Calculated properties

[r2SCAN+rVV10] Zn4SeS3 (11-20) surface [R3m, no. 160]: γ_surf = 0.63 J/m^2
[DFT-r2SCAN] hcp Ru [P63/mmc], (10-10) surface: γ_surf = 3.19 J/m^2